Computed values

LuScO2Br2 (P4mm, No. 99) (under biaxial strain of -2.4% in the (001) plane) was studied in SevenNet-l3i5+D3(BJ) (machine-learned potential) (remark: without LO-TO splitting), where its top optical phonon equals 592 cm⁻¹.
Ga2Al2P3As (Amm2, No. 38) was studied in DFT-r2SCAN (remark: doubtful: it includes the strain energy of another functional's geometry), where its energy of formation equals -0.60 eV per atom.
Within SevenNet-0 (machine-learned potential), FeI3O9 (P63, No. 173) (remark: not the ground state) is found to have a volume of 15.7 Å³ per atom.
HfWSe5 (hafnium tungsten selenide) (Pmn21, No. 31) (at 2.5 GPa) was studied in DFT-r2SCAN, where its calculated band gap equals 0.00 eV.
Within DFT-PBEsol, Li6S2HI (C2, No. 5) (under biaxial strain of +1.5% in the (001) plane) is found to have a lattice constant a of 6.763 Å, a lattice constant b of 6.124 Å, a lattice constant c of 8.912 Å, a density of 2.116 g/cm³, a mean distance to the nearest neighbour of 2.221 Å and a shortest distance from H to its first shell of neighbours of 1.849 Å.
NaAuRe2O8 (I-4) (at 6 GPa) was studied in HSE06@PBE, where its calculated smallest direct gap equals 2.384 eV.
GeHf5N8 (I-4, No. 82) was studied in DFT-PBE, where its hole mass (harmonic mean over directions) equals 1.632 m_e.
Within DFT-PBEsol, HfWSi4 (P2/c) is found to have a mean distance from the W site to its 10 nearest neighbours of 2.693 Å.
WSiC2 (Cm, No. 8) was studied in DFT-PBE (remark: doubtful: it includes the strain energy of another functional's geometry), where its energy of formation equals 0.27 eV per atom.
Within HSE06@PBE, hexagonal zinc monoselenide is found to have a calculated smallest direct gap of 2.146 eV. In the lab, it shows a band gap of 2.8 eV (wurtzite).
Cu2InAlSe4 (P-3m1) was studied in DFT-PBEsol, where its volume equals 23.8 Å³ per atom.
Within PET-MAD-S 1.6 (machine-learned potential), the Au-Cu-Sn compound AuCu3Sn4 (C2, No. 5) (under biaxial strain of +0.5% in the (001) plane) is found to have a volume of 19.9 Å³ per atom.